Crystal, Symmetry, Case, observed, Theory, Calculated electronic band gap [eV]
monoclinic YSc2InN4, P2/m, -, -, TPSS, 0.82
monoclinic AgGaBr4, C2/m, "atomically thin sheet, 2 layers", -, HSE06@PBE, 2.41
cubic perovskite NaNbO3, -, -, "optical gap = 3.29 eV (cubic, powder, polymerised gel synthesis, UV-visible absorption)", HSE06@PBE, 3.49
cubic EuB6, Pm-3m, "(110) face, 11.7 Å film", -, PBEsol, 0.00